## Ru (0001)/TiO2 (101) [P4_2/mnm] contact
r²SCAN+rVV10 with HSE06 band edges results
remark: this method failed a lab check: a barrier's change between two metals on one substrate
Ec − EF at the interface: 0.903 eV
EF − Ev at the interface: 2.47 eV
experiment: Ru on TiO2 (rutile): Schottky barrier for electrons 0.1 eV (n-type, in air)

## LuMg (110)/hexagonal GaN (11-20) contact
r²SCAN+rVV10 with HSE06 band edges results
remark: this method failed a lab check: a barrier's change between two metals on one substrate
Ec − EF at the interface: 0.993 eV
EF − Ev at the interface: 2.21 eV

## AuGa2 on InAs(001)
r²SCAN with HSE06 band edges results
remark: this method failed a lab check: a barrier's change between two contacts on one III–V crystal; this method failed a lab check: a barrier's change between two nitrides or other such compounds on Si or Ge
Ec − EF at the interface: -0.299 eV
EF − Ev at the interface: 0.549 eV

## monolayer ZrSe3 on Ta(111)
r²SCAN+rVV10 with HSE06 band edges results
remark: the sheet didn't stay whole; this method failed a lab check: a barrier's change between two contacts, against spectra
Ec − EF at the interface: 0.0809 eV
EF − Ev at the interface: 1.14 eV

## Au (100)/Ag2SiS3 (001) contact
r²SCAN+rVV10 with HSE06 band edges results
remark: this method failed a lab check: a barrier's change between two metals on one substrate
Ec − EF at the interface: 1.19 eV
EF − Ev at the interface: 1.32 eV

## Au (111)/PbCl2 (001) contact
r²SCAN+rVV10 with HSE06 band edges results
remark: this method failed a lab check: a barrier's change between two metals on one substrate
Ec − EF at the interface: 1.53 eV
EF − Ev at the interface: 2.73 eV

## Nb in contact with AlSb (001)
r²SCAN with HSE06 band edges results
remark: this method failed a lab check: a barrier's change between two contacts on one III–V crystal; this method failed a lab check: a barrier's change between two nitrides or other such compounds on Si or Ge
Ec − EF at the interface: 1.01 eV
EF − Ev at the interface: 0.561 eV

## R-3m MoB2(10-14) on Pnma LaRhO3(001)
r²SCAN+rVV10 with HSE06 band edges results
remark: this method failed a lab check: a barrier's change between two metals on one substrate
Ec − EF at the interface: 0.850 eV
EF − Ev at the interface: 1.30 eV

## Ta2AlC (0001)/Li3Sb (111) contact
r²SCAN+rVV10 with HSE06 band edges results
remark: this method failed a lab check: a barrier's change between two metals on one substrate
Ec − EF at the interface: 0.0371 eV
EF − Ev at the interface: 0.991 eV

## NbIr3 (110)/CuAlS2 (101) contact
r²SCAN+rVV10 with HSE06 band edges results
remark: this method failed a lab check: a barrier's change between two metals on one substrate
Ec − EF at the interface: 1.64 eV
EF − Ev at the interface: 1.49 eV

## ML ZrSe2 in contact with TaN (100)
r²SCAN+rVV10 with HSE06 band edges results
remark: this method failed a lab check: a barrier's change between two contacts, against spectra
Ec − EF at the interface: 0.230 eV
EF − Ev at the interface: 0.812 eV

## I4/mcm CuAl2(211) on F-43m TiPtSn(110)
r²SCAN+rVV10 with HSE06 band edges results
remark: this method failed a lab check: a barrier's change between two metals on one substrate
Ec − EF at the interface: 0.617 eV
EF − Ev at the interface: 0.589 eV

## Mo on BeTe(001)
r²SCAN with HSE06 band edges results
remark: this method failed a lab check: a barrier's change between two contacts on one III–V crystal; this method failed a lab check: a barrier's change between two nitrides or other such compounds on Si or Ge
Ec − EF at the interface: 2.38 eV
EF − Ev at the interface: 0.0259 eV

## Nb (110) deposited on YTaO4 (010)
r²SCAN+rVV10 with HSE06 band edges results
Ec − EF at the interface: 1.09 eV

## VB2 (10-11)/Bi2GeO5 (110) contact
r²SCAN+rVV10 with HSE06 band edges results
remark: this method failed a lab check: a barrier's change between two metals on one substrate
Ec − EF at the interface: 1.20 eV
EF − Ev at the interface: 2.33 eV

## Nb6C5 (021)/RbF (100) contact
r²SCAN+rVV10 with HSE06 band edges results
remark: this method failed a lab check: a barrier's change between two metals on one substrate
Ec − EF at the interface: 1.36 eV
EF − Ev at the interface: 6.38 eV

## ML MoTe2 in contact with WSi2 (110)
r²SCAN+rVV10 with HSE06 band edges results
remark: this method failed a lab check: a barrier's change between two contacts, against spectra
Ec − EF at the interface: 0.562 eV
EF − Ev at the interface: 0.814 eV

## Y4C5 (100)/CaS (100) contact
r²SCAN+rVV10 with HSE06 band edges results
remark: this method failed a lab check: a barrier's change between two metals on one substrate
Ec − EF at the interface: 0.223 eV
EF − Ev at the interface: 3.17 eV

## V3B4 (001)/BaSnO3 (100) contact
r²SCAN+rVV10 with HSE06 band edges results
remark: this method failed a lab check: a barrier's change between two metals on one substrate
Ec − EF at the interface: -0.869 eV
EF − Ev at the interface: 3.45 eV

## HgIn (10-14)/SrS (100) contact, fit 2
r²SCAN+rVV10 with HSE06 band edges results
remark: this method failed a lab check: a barrier's change between two metals on one substrate
Ec − EF at the interface: 1.23 eV
EF − Ev at the interface: 2.19 eV

## Tl in contact with BeTe (110)
r²SCAN with HSE06 band edges results
remark: this method failed a lab check: a barrier's change between two contacts on one III–V crystal; this method failed a lab check: a barrier's change between two nitrides or other such compounds on Si or Ge
Ec − EF at the interface: 2.32 eV
EF − Ev at the interface: 0.0926 eV

## HfSi2 in contact with BeTe (110)
r²SCAN with HSE06 band edges results
remark: this method failed a lab check: a barrier's change between two contacts on one III–V crystal; this method failed a lab check: a barrier's change between two nitrides or other such compounds on Si or Ge
Ec − EF at the interface: 1.67 eV
EF − Ev at the interface: 0.734 eV

## RuAl (100)/MgO (100) contact
r²SCAN+rVV10 with HSE06 band edges results
remark: this method failed a lab check: a barrier's change between two metals on one substrate
Ec − EF at the interface: 3.16 eV
EF − Ev at the interface: 3.54 eV

## Fm-3m TiN(100) on Fm-3m NaF(100), fit 2
r²SCAN+rVV10 with HSE06 band edges results
remark: this method failed a lab check: a barrier's change between two metals on one substrate
Ec − EF at the interface: 2.47 eV
EF − Ev at the interface: 6.37 eV

## Na in contact with InAlP2 (001)
r²SCAN with HSE06 band edges results
remark: this method failed a lab check: a barrier's change between two contacts on one III–V crystal; this method failed a lab check: a barrier's change between two nitrides or other such compounds on Si or Ge
Ec − EF at the interface: 0.941 eV
EF − Ev at the interface: 1.29 eV

## Ru4Si3 (001)/rhombohedral InSe (0001) contact
r²SCAN+rVV10 with HSE06 band edges results
remark: this method failed a lab check: a barrier's change between two metals on one substrate
Ec − EF at the interface: -0.00568 eV
EF − Ev at the interface: 1.13 eV

## Hf in contact with CdSe (000-1)
r²SCAN with HSE06 band edges results
remark: this method failed a lab check: a barrier's change between two contacts on one III–V crystal; this method failed a lab check: a barrier's change between two nitrides or other such compounds on Si or Ge
Ec − EF at the interface: 0.330 eV
EF − Ev at the interface: 1.08 eV

## ML antimonene in contact with Zr (0001)
r²SCAN+rVV10 with HSE06 band edges results
remark: the sheet didn't stay whole; this method failed a lab check: a barrier's change between two contacts, against spectra
Ec − EF at the interface: 0.973 eV
EF − Ev at the interface: 0.497 eV

## Fe (100)/NdB3O6 (10-1) contact
r²SCAN+rVV10 with HSE06 band edges results
remark: this method failed a lab check: a barrier's change between two metals on one substrate; 4f levels left out
Ec − EF at the interface: 2.91 eV
EF − Ev at the interface: 4.53 eV

## Bi4Se3 (0001)/InF3 (01-12) contact
r²SCAN+rVV10 with HSE06 band edges results
remark: this method failed a lab check: a barrier's change between two metals on one substrate
Ec − EF at the interface: 1.06 eV
EF − Ev at the interface: 5.38 eV

## Pd(001) on HfO2(001) (baddeleyite structure)
r²SCAN+rVV10 with HSE06 band edges results
Ec − EF at the interface: 2.27 eV

## P63/mmc Ru(10-10) on Cmcm Sr3Sn2O7(100)
r²SCAN+rVV10 with HSE06 band edges results
remark: this method failed a lab check: a barrier's change between two metals on one substrate
Ec − EF at the interface: 0.282 eV
EF − Ev at the interface: 3.85 eV